## interstitial H in amorphous In-Y-O with an In/Y atomic ratio of 5/1, 12 sampled sites that can trap electrons, Fermi level at the conduction band minimum
HISS results
remark: a learned potential made the glass; not checked against measurements
proportion of sites with a stable charge of +1: 92 %
proportion of sites with a stable charge of -1: 8 %